{"formula": "gas-phase dissociative electron attachment e⁻ + ZnMe(NCO) → ZnMe + NCO⁻", "xc": "B2GP-PLYP-D3(BJ)//ωB97X-D3(BJ)", "remark": "not checked against measurements", "thermodynamic threshold energy at 0 K [eV]": 1.12}
{"formula": "dissociative attachment process e + GeCl2(NH2) → Cl + GeCl(NH2)⁻ in the gas phase", "xc": "B2GP-PLYP-D3(BJ)//ωB97X-D3(BJ)", "remark": "not checked against measurements", "thermodynamic threshold energy at 0 K [eV]": 1.41}
{"formula": "gas-phase dissociative ionization e⁻ + SiF4(PMe3) → SiF3(PMe3)⁺ + F + 2 e⁻", "xc": "r2SCAN-D4//ωB97X-D3(BJ)", "remark": "not checked against measurements", "thermodynamic threshold energy at 0 K [eV]": 11.35}
{"formula": "gas-phase reaction e + MgCl(NCO) → Mg(NCO) + Cl⁺ + 2e", "xc": "B2GP-PLYP-D3(BJ)//ωB97X-D3(BJ)", "remark": "not checked against measurements", "thermodynamic threshold energy at 0 K [eV]": 17.56}
{"formula": "the gas-phase dissociative ionization e⁻ + TeMe(CF3) → Te(CF3)⁺ + CH3 + 2 e⁻", "xc": "B2GP-PLYP-D3(BJ)//ωB97X-D3(BJ)", "remark": "not checked against measurements", "thermodynamic threshold energy at 0 K [eV]": 11.48}
{"formula": "electron-attachment-induced cleavage of vapor-phase CH4 into neutral CH3 and the atomic hydrogen anion", "xc": "ωB97M-V//ωB97X-D3(BJ)", "remark": "not checked against measurements", "thermodynamic threshold energy at 0 K [eV]": 3.69}
{"formula": "gas-phase dissociative ionization e⁻ + MoMeF5 → MoMeF4 + F⁺ + 2 e⁻", "xc": "B2GP-PLYP-D3(BJ)//ωB97X-D3(BJ)", "remark": "not checked against measurements", "thermodynamic threshold energy at 0 K [eV]": 20.59}
{"formula": "electron-induced gas-phase heterolytic cleavage of ZnCl(NSi2H6) to ZnCl⁻ and NSi2H6⁺ with rearrangement of the cation", "xc": "ωB97M-V//ωB97X-D3(BJ)", "remark": "not checked against measurements", "thermodynamic threshold energy at 0 K [eV]": 7.44}